First-principles data

compound; case; theory; remark; O 1s BE shift (initial state only) vs. mean O BE of the defect-free film [eV]; initial-state contribution to the O 1s binding energy shift, referenced to the same atom with no defect present [eV]
amorphous indium gallium zinc oxide with an atomic ratio of In:Ga:Zn = 1:1:2; "O atom (bonded to 1 In and 2 Zn; 3.50 Å from the defect) at an O vacancy (charge 0; the missing O was bonded to 1 In and 3 Zn; nearest metals In at 1.6 Å, Zn at 1.8 Å, Zn at 2.3 Å, Zn at 2.4 Å and Ga at 3.6 Å)"; r2SCAN; "not checked against measurements; a learned potential made the glass; with the core hole its sign may differ"; -0.75; -0.11